Calculated properties

compound & symmetry & system & functional & remark & result \\
\hline
wurtz-stannite Cu2HgSiS4 & - & vanadium replacing Si, on 1 of 4 sublattice sites & GGA-PBEsol & - & ΔE_sub 0.05 eV \\
Ba1 Ga3 Pt1 & - & (100)-oriented slab, about 11 Å thick, with indium in place of the outermost gallium & HSE12s & - & workfunction 3.60 eV \\
Co4 Pd3 & No. 156 & Ir(Co) defect (site 2 of 8), doped with 12.5% iridium & AM05 & - & density of states within about 0.4 eV of the Fermi energy 1.183 states/eV per atom; spin polarization near the Fermi level -55.37 %; cell spin magnetic moment 15.37 μB; highest spin magnetic moment among all atomic sites 1.974 μB \\
Ni4 Sn6 Y1 & No. 121 & - & GGA-PBEsol & - & density of states within about 0.4 eV of the Fermi energy 0.547 states/eV per atom \\
Zr3Al2 & P42/mnm & Ti substituting for Zr (site 2 of 3), 1 in 24 & rMS-RPBEl & doubtful: it includes the strain energy of another functional's geometry & ΔE_sub 0.43 eV \\
orthorhombic Cd2SnO4 & - & Au(Sn) defect, on 1 of 4 sublattice sites & DD-r²SCANH & doubtful: a hybrid seldom loses a moment, so this one has probably kept a false state from its start & calculated largest Eg near the Fermi energy 1.524 eV; calculated gap between the highest occupied and lowest unoccupied levels 0.000 eV; cell spin magnetic moment 0.000 μB; highest spin magnetic moment among all atomic sites 0.001 μB \\
corundum-type V2O3 & - & H(O) defect, on 1 of 24 sublattice sites & HSE & - & cell spin magnetic moment 33 μB; highest spin magnetic moment among all atomic sites 1.795 μB \\
9R-BaRuO3 & No. 166 & Mg(Ru) defect (site 2 of 2), on 1 of 6 sublattice sites & PET-MAD-S 1.6 (machine-learned potential) & - & ΔE_sub -3.21 eV \\
Ag1 Ga1 Zn1 & No. 107 & Cd(Zn) defect, on 1 of 9 sublattice sites & r²SCAN & - & density of states within about 0.4 eV of the Fermi energy 0.235 states/eV per atom \\
Ag2 Ca1 Cu9 & No. 12 & Ag(Cu) (q = 0) defect (site 1 of 3), supercell size: 36 atoms, reference: pure elements & PET-MAD-S 1.6 (machine-learned potential) & - & formation energy E_f 0.43 eV \\
Au1 B1 Ni3 Y1 & No. 162 & Se(B) defect, on 1 of 6 sublattice sites & r²SCAN & - & density of states within about 0.4 eV of the Fermi energy 0.480 states/eV per atom \\
spinel ZnGa2O4 & - & Rh(Zn) defect, doped with 12.5% rhodium & TASK & - & cell spin magnetic moment 2.999 μB; highest spin magnetic moment among all atomic sites 2.272 μB \\
Te6 V1 Zr2 & No. 12 & nanosheet, 1L & r²SCAN+rVV10 & - & calculated energy band gap 0.00 eV \\
C2 N2 Ti3 V1 & No. 123 & Sn(V) defect, on 1 of 4 sublattice sites & GGA-PBEsol & - & ΔE_sub 5.46 eV \\
Al1 In1 S4 Sr1 & No. 125 & - & r²SCAN & - & calculated energy band gap 2.67 eV \\
HgGa2Po4 & I-42m & (101) surface, 5.5 Å film & GGA-PBEsol & - & electron affinity (EA) 3.96 eV \\